First-principles data

Task: estimate the r2SCAN+U result for orthorhombic MgZnMoO4 (space group Imma, no. 74).
Answer: CBM effective mass 5.10 m₀

Task: estimate the r2SCAN+rVV10 result for orthorhombic CaB2Se6 (space group Cmce, no. 64).
Answer: CBM effective mass 1.20 m₀

Task: estimate the r2SCAN+rVV10 result for trigonal CsKPbCl6 (space group P312, no. 149).
Answer: CBM effective mass 2.30 m₀

Q: What does DFT-r2SCAN give for cubic Zr3Pt3Sb4 (space group I-43d, no. 220)?
A: The CBM effective mass is 0.62 m₀.

Q: What does r2SCAN+rVV10 give for triclinic C4H12N4O7Zn (space group P-1, no. 2)?
A: The CBM effective mass is 21.00 m₀.

Q: What does DFT-r2SCAN give for monoclinic Na3Bi2PuS6 (space group C2/m, no. 12)?
A: The CBM effective mass is 10.00 m₀.

Q: What does DFT-r2SCAN give for monoclinic Lu3BiO3 (space group C2/m, no. 12)?
A: The CBM effective mass is 3.20 m₀.

Q: What does r2SCAN+rVV10 give for monoclinic TcO3Cl (space group P21/c, no. 14)?
A: The CBM effective mass is 5.40 m₀.

Q: What does r2SCAN+rVV10 give for tetragonal Fr2TeBr4Cl2 (space group I4/mmm, no. 139)?
A: The CBM effective mass is 0.52 m₀.

Q: What does r2SCAN+U give for orthorhombic BaUO3 (space group Imma, no. 74)?
A: The CBM effective mass is 3.10 m₀.

Task: estimate the DFT-r2SCAN result for CuBeAsO4 (space group I-4).
Answer: CBM effective mass 0.45 m₀

Q: What does r2SCAN+rVV10 give for trigonal Mn3Si2Te6 (space group P-31c, no. 163)?
A: The CBM effective mass is 0.44 m₀.

Task: estimate the r2SCAN+rVV10 result for Na2Sr3Cl8 (space group C2/m).
Answer: CBM effective mass 0.46 m₀

Task: estimate the DFT-r2SCAN result for orthorhombic MgO (space group Ibam, no. 72).
Answer: CBM effective mass 0.41 m₀

Q: What does r2SCAN+U give for FeSnWO6 (space group C2/c)?
A: The CBM effective mass is 1.60 m₀.

Q: What does DFT-r2SCAN give for orthorhombic BaNiNpS3 (space group Cmcm, no. 63)?
A: The CBM effective mass is 0.66 m₀.

Q: What does r2SCAN+rVV10 give for NaTlAg2Te2 (space group P-3m1)?
A: The CBM effective mass is 0.11 m₀.

Task: estimate the r2SCAN+rVV10 result for orthorhombic CsBaAs (space group Pnma, no. 62).
Answer: CBM effective mass 0.54 m₀

Task: estimate the DFT-r2SCAN result for trigonal CsRbIrF6 (space group P312, no. 149).
Answer: CBM effective mass 29.00 m₀

Q: What does DFT-r2SCAN give for monoclinic Rb2U2O7 (space group P21/c, no. 14)?
A: The CBM effective mass is 6.90 m₀.

Q: What does r2SCAN+rVV10 give for monoclinic BaSr2In2As4 (space group C2/m, no. 12)?
A: The CBM effective mass is 0.27 m₀.

Q: What does r2SCAN+rVV10 give for tetragonal Zn2TeSe (space group I-42d, no. 122)?
A: The CBM effective mass is 0.12 m₀.

Q: What does r2SCAN+rVV10 give for triclinic OsClF3 (space group P-1, no. 2)?
A: The CBM effective mass is 4.20 m₀.

Q: What does r2SCAN+rVV10 give for triclinic C13H10N4O4 (space group P-1, no. 2)?
A: The CBM effective mass is 2.90 m₀.